formula  symmetry  system  method  remark  result
the reaction HCHO* → CH2* + O* on Mo(110) precovered with 10.7 F per nm²  -  1.12 nm² cell  r2SCAN+rVV10//rev-vdW-DF2  not checked against measurements; the layer rearranges into a higher form than its reference, and a lower one may exist; the layer has a lower arrangement that the search missed  reaction energy (each species adsorbed separately) -1.71 eV
the reaction Si2H6* → 2 SiH3* on Ir(111) precovered with 3.1 acac per nm²  -  1.61 nm² cell, acac: acetylacetonate  optB88-vdW//rev-vdW-DF2  the same calculation in rev-vdW-DF2 missed its lab check on clean surfaces' barriers; it may split as it lands; the layer has a lower arrangement that the search missed; the layer rearranges into a higher form than its reference, and a lower one may exist; the search may have missed a lower arrangement of the layer; the path may rise further; only an estimate, as no saddle converged  activation barrier from the adsorbed reactant 0.72 eV
an O vacancy with 2 N in place of 2 O beside it near the interface of orthorhombic HfO2(100) on amorphous SiO2  -  0.7 Å into the orthorhombic HfO2 from interface 1  DFT-HSE06  one site in one model; a metastable level; involves a charge at which two N have bonded as N2 or its anion; includes a wider rearrangement of the stack; its depth differs with its charge; this method missed its lab check  transition level above valence band of orthorhombic HfO2 (+6/+5) 1.81 eV
Cl adsorbed on clean ZrN(100), coverage 9.5 nm⁻²  -  reaction 1/2 Cl2(g) → Cl(surface), 0.84 nm² surface cell  RPBE//r2SCAN+rVV10  not checked against measurements  mean reaction energy (from zero up to this coverage) -2.16 eV; mean reaction energy (from 7.2 per nm² up to this coverage) -1.59 eV
amorphous In-Ga-Zn oxide (In:Ga:Zn = 2:3:1)  -  O atom (of a hydroxyl; neighbours Ga at 1.91 Å (which has 4 O), In at 2.29 Å (6 O), In at 2.52 Å (4 O); H at 0.997 Å; 1.0 Å from the defect) at interstitial H (charge -1; as a hydroxyl; nearest metals Ga at 2.3 Å, Ga at 2.3 Å, Ga at 2.7 Å, In at 2.8 Å and In at 2.9 Å)  HSE06 on r2SCAN geometries  such values missed their lab check; a learned potential made the glass; metals trap two of the electrons, and in HSE06 such forms are almost never as stable as charge +1; the sign means little, as η is near 1  quadrupole coupling C_Q of ¹⁷O 4.77 MHz; field-gradient asymmetry η 0.99
substitutional Mo (for Al) at the NiAl/wurtzite-AlN (110)/(000-1) coincidence interface, AlN N-terminated  -  solute coverage 1 atom per 0.93 nm², 8:11 coincidence cell, 12.4° rotation, AlN strained 3.7% and -2.7%  DFT-PBEsol  the same calculation in r2SCAN missed its lab check; an idealized interface, with no sites tried inside the AlN; the conductor would break within itself first  Rice-Wang change in the work of separation per solute atom (negative if embrittling) (solute on the NiAl fracture surface) -0.10 eV
extra lanthanum atom in a bond-switched, ordinary-density glassy SiO2 model  -  defect charge +2, energetically preferred site of each cell, arithmetic mean over cells  DFT-r2SCAN  the glass is a bond-switching model  Bader charge of La 2.02 e; net spin moment 1 μB
bare bixbyite In2O3(111)  -  recoil ejection of O from the surface, T = 0 K, cell area A = 1.78 nm², outward recoil ⊥ surface, outermost O bound to 3 substrate In atoms  r2SCAN molecular dynamics  not checked against measurements; not converged with the k-mesh; from the kinematics of one elastic head-on hit from behind, so not a sputtering threshold  minimum He ion energy to give the threshold recoil 9.96 eV; minimum Ne ion energy to give the threshold recoil 6.46 eV; minimum Ar ion energy to give the threshold recoil 7.81 eV; minimum Kr ion energy to give the threshold recoil 11.8 eV; minimum Xe ion energy to give the threshold recoil 16.5 eV; minimum electron energy to give the threshold recoil 44.6 keV
GaN(0001), with OH on three in four of the top Ga atoms and H2O on the rest, after replacing 8.6 OH per nm² by Cl  -  1.05 nm² cell  r2SCAN+rVV10  a rebuilt layer, which a real surface needn't reach; the polar slab has an unscreened field; the starting surface has a lower form  number of broken back bonds in the cell 6
amorphous In-Ga-Zn oxide (In:Ga:Zn = 10:1:1)  -  In atom (with a share of the trapped electrons; neighbours O at 2.20, 2.29, 2.30, 2.37 and 2.38 Å; nearest metal Ga at 2.80 Å; 2.0 Å from the defect) at an O vacancy with one H 3.3 Å away (charge -1; as H on metal; the missing O was bonded to 2 Ga and 1 Zn; the metals nearest to the vacant site are Ga at 1.6 Å, In at 2.0 Å, Ga at 2.2 Å, Zn at 3.3 Å and In at 3.7 Å)  r2SCAN ΔSCF  not checked against measurements; a learned potential made the glass; it may ionize in a larger cell; metals trap two of the electrons, and in HSE06 such forms are almost never as stable as charge +1; includes a lasting rearrangement of the glass; without the cell's charged background, about 0.2 eV higher per unit of positive charge  core-level In 3d binding-energy shift (relative to its element's mean in the defect-free film) -0.17 eV
titanium disilicide  Fddd  randomly distributed substitutional Ni on Ti sites, defect-to-lattice-site ratio 11.9:100, corresponding to 36% of the titanium positions  DFT-PBEsol  -  root-mean-square displacement of the atoms from their lattice sites 0.18 Å; largest principal strain against the perfect crystal at equal volume (in any cell, uncertain by up to 2 points) 2.0 %
the reaction CH2OH* → CHOH* + H* on Rh(100)  -  -  r2SCAN+rVV10//rev-vdW-DF2  the same calculation in rev-vdW-DF2 missed its lab check  activation barrier from the adsorbed reactant 0.23 eV
uncovered (0001) face of ruthenium  -  band of the antisymmetric C-H stretch of CH3 bonded to O (2 modes per cell) at the reacting site before the step OMe* → O* + CH3* (earlier: OMe is adsorbed alone), cell area 1.0 nm²  rev-vdW-DF2  such values missed their lab check in r2SCAN+rVV10  harmonic wavenumber (intensity-weighted mean) 3012 cm-1
monoclinic hafnium oxide  P21/c  complex of the H interstitial and a Ta-for-Hf substitution, charge -1, spin 1/2, about C1 symmetry, nucleus: O with 2 Hf at 2.02 to 2.12 Å and 1 Ta at 2.07 Å, 2.07 Å from the atom with the most spin  DD-PBE0 on HSE06 geometries  -  isotropic ¹⁷O hyperfine coupling a 4.87 MHz; axial ¹⁷O hyperfine coupling b (A∥ = a + 2b) -3.23 MHz; quadrupole coupling eQVzz/h of ¹⁷O -1.31 MHz; net spin on the atom (in its Voronoi cell) 0.041 electrons
the reaction CH2NH* → CHNH* + H* on Al/Cu-terminated θ-CuAl2(101)  -  -  rev-vdW-DF2  not checked against measurements  reaction energy (each species adsorbed separately) 0.42 eV
the reaction SiBr3CH3* → SiBr2CH3* + Br* on Si-terminated hexagonal MoSi2(10-11)  -  -  harmonic transition-state theory on r2SCAN+rVV10//rev-vdW-DF2  the same calculation in rev-vdW-DF2 missed its lab check on barriers; the surface itself rearranges  log10 of the forward rate constant in s⁻¹ (200 °C) 3.8; log10 of the forward rate constant in s⁻¹ (300 °C) 5.3; log10 of the forward rate constant in s⁻¹ (400 °C) 6.3; log10 of the backward rate constant in s⁻¹ (300 °C, per site at unit coverages) -3.5; log10 of the reaction probability per collision from the gas (300 °C) -7.1
uncovered (110) face of tungsten  -  C atom (in C8H24N4Ta; bonded to 3 H and N; C-N 1.47 Å; one of 6 alike) of reacted Ta(NMe2)5 (split into C8H24N4Ta (on W) and C2H6N (on W)), at a coverage of 0.88/nm²  PBEsol ΔSCF on r2SCAN+rVV10 geometries  not checked against measurements; other products may be lower  core-level C 1s binding-energy shift (relative to C bonded to 3 H and N in gaseous Ta(NMe2)5, after adding the adsorbate-free surface's work function) -0.46 eV
non-crystalline In-Ga oxide of metal composition In:Ga = 1:2  -  O atom (bonded to 2 In and 1 Ga at 1.78 to 2.12 Å), defect-free quenched configuration #8  r2SCAN with semicore states  such values missed their lab check; a learned potential made the glass  quadrupole coupling C_Q of ¹⁷O 5.61 MHz
Si(001)/SiO2/ZrO2 stack  -  O atom (bonded to 2 Si at 1.65 to 1.66 Å with an angle of 140°; 2.6 Å from the defect's centre; 2.9 Å into the amorphous SiO2 from the Si/SiO2 interface at the channel's upper face) at an O vacancy (charge 0; 2.2 Å into the amorphous SiO2 from the Si/SiO2 interface at the channel's upper face) in a stack  HSE06 ΔSCF  atoms' shifts narrowly missed their lab check; one small model of the interface  core-level O 1s binding-energy shift (relative to the same atom without the defect) -0.38 eV
amorphous SiOCN containing 11 atomic percent hydrogen (modeled as Si40O40N18C10H14)  -  reaction Si-C + HBr → Si-Br + H-C of one molecule with one Si-C bond, at one 2.03 Å bond picked for a low transition state, with the attacked Si bonded to 1 O, 1 N and 2 C, and the leaving C to 4 Si at angles of 99°, 115° and 116° to the bond, at the transition state  r2SCAN+rVV10  the glass is a bond-switching model; the highest of 2 saddles  Bader charge of the attacked Si 2.89 e; Bader charge of the leaving C -2.43 e; Bader charge of the molecule's Br -0.54 e; Bader charge of the transferred H 0.24 e
4H-silicon carbide  -  complex of a S-for-C substitution and a Ge-for-Si substitution, at h-C and h-Si lattice sites, total magnetization 1 μB for q = +1 and 0 μB for q = 0  DFT-r2SCAN  the pair isn't bound at some charges; such barriers missed their lab check, and real ones can be far lower  classical capture barrier from the configuration-coordinate curves (electron capture at charge +1) 0.00 eV; Marcus capture barrier (electron capture at charge +1) 0.01 eV; classical capture barrier from the configuration-coordinate curves (hole capture at charge 0) 1.49 eV; Marcus capture barrier (hole capture at charge 0) 2.42 eV
magnesium oxide  -  complex of a Ga-for-Mg substitution and a F-for-O substitution, charge 0, atom: F with 5 Mg at 1.86 to 2.22 Å, part of the defect  DFT-r2SCAN  -  Bader charge of F (ground state) -0.95 e
Hf(OH)3-NH2 + H3O⁺ acid hydrolysis reaction (aq, Hf–N cleavage, cluster model of oxidized Hf nitride surface)  -  3 more waters included explicitly, 1 mol dm⁻³ etchant, proceeds by hydrolysis  ωB97M-V/SMD//B3LYP-D4  this method missed its lab check; the metal has fewer neighbors than in many solids, so may react far more easily than its film; the metal may hold too few waters; ωB97M-V's barriers on metals are below measured ones  gas-phase electronic part of the Gibbs energy barrier at 25 °C 59.3 kJ/mol; continuum solvation part of the Gibbs energy barrier at 25 °C -18.0 kJ/mol; zero-point part of the Gibbs energy barrier at 25 °C -0.7 kJ/mol; thermal enthalpy part of the Gibbs energy barrier at 25 °C -0.9 kJ/mol; entropic (-TΔS) part of the Gibbs energy barrier at 25 °C 3.2 kJ/mol
initially clean Al(100) after adsorption of 0.8 I atoms per nm²  -  reaction HI(g) → I(surface) + 1/2 H2(g), 1.27 nm² surface cell  RPBE//r2SCAN+rVV10  r2SCAN+rVV10 missed its lab check  mean reaction energy (from zero up to this coverage) -0.95 eV